[r²SCAN with HSE06's shift] a-Ge₃₁Sb₁₄Se₅₅ (at.%) (remark: a learned potential made the glass): real part of the refractive index at 1550 nm = 3.373
[r²SCAN with HSE06's shift] amorphous La61Ta33Al6 oxide (remark: a learned potential made the glass): theoretical Tauc gap = 5.12 eV, real part of the refractive index at 633 nm = 2.080
[r²SCAN+rVV10] amorphous Al50Si35Zr15 oxynitride with 9% N (remark: a learned potential made the glass): density ρ = 3.264 g/cm^3, E = 120 GPa, mean cation coordination number = 4.52, average bond length d_avg = 1.824 Å, formation energy = -2.98 eV per atom
[r2SCAN] a-Ga₂O₃–Al₂O₃–ZnO–SiO₂ (35.2 mol% Ga₂O₃, 21.1 mol% Al₂O₃, 28.1 mol% ZnO, 15.6 mol% SiO₂) (remark: a learned potential made the glass): total dielectric constant (electronic + ionic) = 9.20
[r2SCAN] Ni₅₀Ta₁₃B₃₇ metallic glass (at.%) (remark: a learned potential made the glass): density ρ = 9.743 g/cm^3, average bond length d_avg = 2.370 Å, formation energy = -0.232 eV per atom
[r2SCAN] amorphous Hf57La23Ti20 oxide (remark: a learned potential made the glass): total dielectric constant (electronic + ionic) = 22.1
[r²SCAN+rVV10] a-HfO₂–Al₂O₃–La₂O₃ (63.9 mol% HfO₂, 21.8 mol% Al₂O₃, 14.3 mol% La₂O₃) (remark: a learned potential made the glass): density ρ = 7.017 g/cm^3, E = 120 GPa, mean cation coordination number = 5.92, average bond length d_avg = 2.135 Å, formation energy = -3.60 eV per atom
[r²SCAN+rVV10] amorphous Si70H30 at 1.919 g/cm³ (remark: a learned potential made the glass): E = 63.7 GPa, mean coordination number ⟨r⟩ = 3.98, average bond length d_avg = 2.356 Å, formation energy = 0.214 eV per atom, pressure P = 0.088 GPa
[r²SCAN with HSE06's shift] a-Sn₁₅Ge₂₁Te₅₃S₁₁ (at.%) (remark: a learned potential made the glass; this method failed a lab check: Tauc gap, between like materials): theoretical Tauc gap = 0.418 eV
[r²SCAN+rVV10] amorphous Al62Sr33Si5 oxide (remark: a learned potential made the glass): density ρ = 3.539 g/cm^3, E = 89.4 GPa, mean cation coordination number = 5.04, average bond length d_avg = 2.142 Å, formation energy = -3.26 eV per atom
[r2SCAN] amorphous Si92Zr8 oxynitride with 10% N (remark: a learned potential made the glass): total dielectric constant (electronic + ionic) = 4.88
[r²SCAN with HSE06's shift] a-SiO₂–BaO (80 mol% SiO₂, 20 mol% BaO) (remark: a learned potential made the glass): theoretical Tauc gap = 6.37 eV, real part of the refractive index at 633 nm = 1.545
[r²SCAN+rVV10] a-ZnO–ZrO₂ (70 mol% ZnO, 30 mol% ZrO₂) (remark: a learned potential made the glass): density ρ = 5.504 g/cm^3, E = 107 GPa, mean cation coordination number = 4.80, average bond length d_avg = 2.038 Å, formation energy = -2.35 eV per atom
[r²SCAN with HSE06's shift] a-C₂₄H₅N₂₅Si₄₆ (2.540 g/cc) (remark: a learned potential made the glass; this method failed a lab check: refractive index): real part of the refractive index at 633 nm = 2.415
[r2SCAN] a-ZrO₂-TiO₂-HfO₂ (molar ratio 73:17:10) (remark: a learned potential made the glass): total dielectric constant (electronic + ionic) = 26.2
[r²SCAN+rVV10] a-Ta₂O₅–HfO₂–SiO₂–SrO (34.2 mol% Ta₂O₅, 25.5 mol% HfO₂, 21.5 mol% SiO₂, 18.8 mol% SrO) (remark: a learned potential made the glass): density ρ = 6.600 g/cm^3, E = 83.0 GPa, mean cation coordination number = 5.67, average bond length d_avg = 2.063 Å, formation energy = -3.20 eV per atom